orthorhombic MnBa2Se3 (space group Pnma, no. 62)
functional: r2SCAN
average spin moment per Mn atom including induced moments: 4.93 μB